First-principles data

Compound & Symmetry & Case & Functional & Remark & Substitutional energy [eV] \\
\hline
trirutile-type nickel tantalate & - & In dopant on a Ta site, substitution level 1/8 & DFT (PBEsol) & - & 6.34 \\
BaIr2Sn2 & Cmme & Pt substituting for Ir (4-fold site), 1 in 12 & hybrid DFT (HSE06) & - & -0.59 \\
intermetallic TiAu$_2$ & I4/mmm, #139 & Ag dopant on an Au site, substitution level 1/18 & DFT (r2SCAN) & - & 0.66 \\
lanthanum gold silicide LaAu$_6$Si$_2$ & P4/mmm, #123 & In dopant on a Si site, substitution level 1/8 & r²SCAN+rVV10 & - & 0.39 \\
wurtzite aluminum nitride & P6$_3$mc, #186 & Li dopant on an Al site, substitution level 1/36 & vdW-DF-cx & doubtful: it includes the strain energy of another functional's geometry & 5.90 \\
Ca2LaAlN & P2/m & Zn substituting for Al, 1 in 6 & r²SCAN+rVV10 & - & 0.38 \\
Sc$_4$C$_2$SSe & P$\bar{6}$m2, #187 & N dopant on a C site, substitution level 1/8 & N12 & doubtful: it includes the strain energy of another functional's geometry & -2.57 \\
GeSiC & P1, #1 & Pb dopant on a Ge site (site 3 of 4), substitution level 1/8 & DFT-LDA & doubtful: it includes the strain energy of another functional's geometry & 1.48 \\